Calculated properties

HfOS (space group P213, No. 198)
functional: DFT (r2SCAN)
volume: 15.3 Å³/atom

ZnSb2O4 (space group Pbcn)
functional: r2SCAN+D4
magnetic moment: 0.00 μB/atom

GaAs, doped with 10^19.85 cm⁻³ Be, grown at 850 °C with anion share 0.5
functional: VASP (PBEsol with hybrid band edges)
base-10 logarithm of the hole concentration per cm³: 19.84
acceptor energy level: 0.0202 eV
dopant supersaturation: -0.100 eV

HgTaF7 (space group Cmcm, No. 63)
functional: DFT (r2SCAN)
ΔE_f: -2.86 eV atom⁻¹